First-principles data

At the hybrid DFT (HSE06) level, BaSrAg₂SbAs (C2/m, No. 12) shows a formation energy referenced to the P3̄m1 phases of BaSrAg₂Sb₂ and BaSrAg₂As₂ of 9.872 meV atom⁻¹.